DFT results

Crystal, Theory, n(E ⊥ c) at 589 nm, c-axis refractive index at 589 nm, experimental value
α-PbGe4O9, r²SCAN shifted to the HSE06 gap, 1.92, 1.89, "PbGe4O9 (otjisumeite): refractive index 1.92 (single crystal, at 589 nm, least principal value)"